Calculated properties

RPBE at r2SCAN's lattice run on diamond cubic elemental silicon, oxygen–tellurium defect pair (O_i–Te_Si), defect charge +2, near-Cs geometry, strictly C1 finished: mean O–Si distance over 2 neighbors of the defect O atom in a 64-site cell with one k-point = 1.636 Å